First-principles data

When Zr2Nb2CB3 (Cmmm) is calculated with HSE06, the theoretical energy band gap is 0.00 eV.

We ran HSEsol on WPtAg (P4/nmm, tetragonal) and found that its average volume per atom is 15.6 Å^3/atom.

We ran r2SCAN on Zr2InN (P63/mmc) (+0.75% biaxial strain in the (0001) plane) and found that its lowest zone-centre optic mode frequency (negative when imaginary) is 66.24 1/cm.

We ran r2SCAN on InGaNBi (Pmn2₁, orthorhombic) (lattice parameters set to InGaNSb values) and found that its nearest-neighbor distance averaged over all atoms is 2.173 Å and its average Bi-site bond length (4 nearest neighbors) is 2.711 Å.